Computed values

V$_{3}$Se (I-42m, #121) (cell parameters taken from V$_{3}$S) was studied in DFT (r2SCAN), where its mean NN distance equals 2.361 Å and its average Se-site bond length (8 nearest neighbors) equals 2.394 Å. A free-standing 2D crystal of Mo$_{2}$S$_{2}$SeTe was studied in HSE12s (remark: doubtful), where its valence band maximum below the vacuum level equals 6.08 eV. Within mBEEF, Pd$_{2}$PtC$_{2}$ (C2, #5) (remark: doubtful: it includes the strain energy of another functional's geometry) is found to have a ΔE$_{f}$ of 0.78 eV atom⁻¹. Within DFT (r2SCAN), ZnMg$_{4}$S$_{2}$Se$_{3}$ (I-4m2, #119) is found to have a ΔE$_{f}$ of -1.39 eV atom⁻¹. CoRu$_{2}$Cu (P4/mmm, #123) was studied in DFT (LDA) (remark: doubtful: it includes the strain energy of another functional's geometry), where its ΔE$_{f}$ equals 0.29 eV atom⁻¹. Within mBEEF, Ga$_{5}$N$_{2}$PAs$_{2}$ (R3m, #160) is found to have a DOS within ~0.2 eV of E$_{F}$ of 0.056 states/eV per atom. ReVNb$_{2}$S$_{8}$ (#44) was studied in rVV10, where its cell volume per atom equals 18.9 Å³ per atom. Within hybrid DFT (HSE06), AuHg$_{4}$ (I4/m, #87) is found to have a ΔE$_{f}$ of 0.09 eV atom⁻¹.